{"compound": "SiMe2(NMe2)2 adsorbed on bare cubic TaN(100), distorted", "system": "coverage 0.65 per nm², intact", "method": "r²SCAN+rVV10", "remark": "partly dissociated, with a bond stretched by over 18%; the thin slab distorts; the surface is metastable, as it has a lower form", "largest change in C-N bond length on adsorption [Å]": 0.029}
{"compound": "m-hafnium dioxide", "system": "Hf vacancy, charge -3, spin 1/2, about C1 symmetry, nucleus: Hf with 7 O at 2.03 to 2.28 Å, 2.05 Å from the atom with the most spin", "method": "PBEsol on HSE06 geometries", "remark": "this charge is never the stable one", "net spin on the atom (in its Voronoi cell) [electrons]": -0.010}